the (010) orthorhombic Rb2Au2SeTe surface (No. 38) (14.0 Å film) was studied in LDA (remark: doubtful: it includes the strain energy of another functional's geometry), where its specific surface energy equals 0.19 J m-2.
Within PBEsol, neutral interstitial oxygen in cubic Cr2Ir (No. 227) (24-atom cell) is found to have an electronic density of states near the Fermi level (within about 0.4 eV) of 0.800 states/eV per atom.
Within PBEsol, the (010) monoclinic Mg2Ga2Al3 surface (No. 12) (10.1 Å film) (remark: doubtful) is found to have an electronic density of states near the Fermi level (within about 0.2 eV) of 0.416 states/eV per atom.
Cobalt substituting for platinum in monoclinic Ba3PtAs4 (No. 12) (1 in 5) was studied in r2SCAN (remark: doubtful), where its substitution energy E_sub equals 1.06 eV.
Within HSE06, the (100) tetragonal CaAl2Te4 surface (No. 97) (16.0 Å film) is found to have a specific surface energy of 0.12 J m-2.
the (10-10) hexagonal MgCdZnSe3 surface (No. 186) (7.2 Å film) was studied in HSE06, where its calculated lowest direct bandgap equals 2.652 eV.
chalcopyrite CuGaTe2 (I-42d) (under +2% of biaxial strain in the (001) plane) was studied in PBEsol, where its length of lattice vector a equals 6.104 Å and its unit cell dimension c equals 11.67 Å. As measured, unstrained CuGaTe2 (chalcopyrite, I-42d) has a = 6.013, c = 11.92 Å.
Hf3Pt2Ag3 (P-62m) was studied in r2SCAN, where its mass density equals 13.72 g/cc, its ⟨d_NN⟩ equals 2.780 Å, its length of lattice vector a equals 7.253 Å, its unit cell dimension c equals 3.319 Å and its avg. distance from Hf to its 12 NNs equals 3.012 Å.